DFT results

Within PBEsol on HSE06 geometries, substitutional germanium on the aluminum site adjacent to substitutional hafnium on the aluminum site in w-aluminum nitride (charge -1, spin 1/2, about Cs symmetry, nucleus: Al with 4 N at 1.86 to 1.90 Å, 3.33 Å from the atom with the most spin, mean of 2 alike) (remark: the isotropic part lacks core polarization) is found to have a ²⁷Al isotropic hyperfine coupling constant of 27.1 MHz and a ²⁷Al anisotropic hyperfine constant b (A∥ = a + 2b) of 1.46 MHz. Substitutional beryllium on the aluminum site in corundum (aluminum oxide) (charge +1, spin 1, about C1 symmetry, nucleus: Al with 6 O at 1.82 to 1.98 Å, 1.89 Å from the atom with the most spin) was studied in r²SCAN on HSE06 geometries (remark: the isotropic part lacks core polarization), where its ²⁷Al isotropic hyperfine coupling constant equals -11.1 MHz and its ²⁷Al anisotropic hyperfine constant b (A∥ = a + 2b) equals 0.52 MHz.